DFT results

Formula	Symmetry	Method	Formation energy [eV/atom]
Be4ZnSe5	R3m, no. 160	r2SCAN	-0.9
Sr2Pt2Sn	Immm, no. 71	rev-vdW-DF2	-0.8
TiTa2WN4	P3m1, no. 156	r²SCAN+SOC	-1.2
K2AuAs	Cmcm, no. 63	r2SCAN	-0.6